Calculated properties

1. NaLiTi2O4 (C2/m), +2% biaxial strain in the (001) plane: DFT (PBEsol) volume 10.0 Å³/atom